Computed values

Pb-terminated PbTiO3 (100) with a Sb (0001) overlayer
functional: r²SCAN+rVV10
interfacial distance: 3.40 angstrom

Sr-terminated SrMoO3 (001) with a Pb (001) overlayer
functional: r²SCAN+rVV10
interfacial distance: 3.22 angstrom

Cd(0001) on ZrN(001) (rock salt structure)
functional: r²SCAN+rVV10
remark: the work of adhesion missed its lab check
interfacial distance: 2.99 angstrom

Cd(0001) on Mg-ended KMgF3(001) (cubic perovskite structure)
functional: r²SCAN+rVV10
interfacial distance: 2.95 angstrom

Sb(0001) on CaF2(110) (fluorite structure)
functional: r²SCAN+rVV10
interfacial distance: 3.02 angstrom

TiO2-terminated SrTiO3 (001) with a Sb (0001) overlayer
functional: r²SCAN+rVV10
interfacial distance: 2.98 angstrom

β-gallia-type Al2O3 (100) with an In (101) overlayer
functional: r²SCAN+rVV10
interfacial distance: 3.19 angstrom

BeO (11−20) with an In (101) overlayer
functional: r²SCAN+rVV10
interfacial distance: 3.14 angstrom